## cubic AgPtSb (space group F-43m, no. 216)
HSE06 results
bulk modulus: 114 GPa

## cubic MgAu2Al (space group Fm-3m, no. 225)
EAM (force field) results
volume: 18 Å³ per atom

## Pb3ZnS4 (space group Amm2)
TPSS results
calculated band gap: 0.7 eV

## Na3LiBr4 (space group Pm-3m)
r2SCAN results
remark: doubtful: the cell and its end members may not have kept one structure
energy of mixing from NaBr and LiBr in the Fm-3m structure: 17.30 meV/atom

## tetragonal Co4Zn (space group I4/m, no. 87)
PET-OMat-S (machine-learned potential) results
shear modulus (Hill average): 67.37 GPa
Young's modulus (Hill average): 178.8 GPa
elastic constant C11: 246.3 GPa
elastic constant C12: 124.1 GPa
elastic constant C13: 146.8 GPa
elastic constant C33: 218.1 GPa

## Sr2Ru4Si2AsP (space group Amm2), -3% uniaxial strain along [010]
HSE06 results
calculated band gap: 0.0 eV

## Ti4Al3 (space group P6/mmm)
EAM (force field) results
remark: doubtful: it relaxed to a cell whose proportions differ from the given one's by over 8%
volume: 17 Å³ per atom

## Sn5S2Se2Te (space group R3m)
PET-MAD-S 1.6 (machine-learned potential) results
elastic constant C44: 23.19 GPa
Poisson's ratio (Hill average): 0.265
longitudinal speed of sound in a polycrystal: 3.003 km/s
transverse speed of sound in a polycrystal: 1.698 km/s
elastic Debye temperature: 185.5 K

## cubic La3Cd (space group Pm-3m, no. 221)
HSE06 results
remark: doubtful: it includes the strain energy of another functional's geometry
formation energy: -0.1 eV per atom

## HgIn2Se2 (space group R-3m)
PET-OMAD-S (machine-learned potential) results
remark: doubtful: it relaxed to a cell whose proportions differ from the given one's by over 8%
volume: 30 Å³ per atom

## SrCuSn2Si (space group I4mm), on the lattice of SrPtSn2Si
r2SCAN results
mean distance to the nearest neighbour: 2.720 Å
mean distance from the Cu site to its first shell of neighbours: 2.355 Å

## tetragonal SnSi2 (space group I-4m2, no. 119), under biaxial strain of +1% in the (001) plane
PBEsol on HSE06 bands + SOC results
remark: doubtful
electron mobility at 300 K (mean over directions): 603.7 cm²/(V s)
electron mobility at 300 K (in the strained plane, on average): 864.6 cm²/(V s)
electron mobility at 300 K (normal to the strained plane): 81.74 cm²/(V s)
hole mobility at 300 K (normal to the strained plane): 1727 cm²/(V s)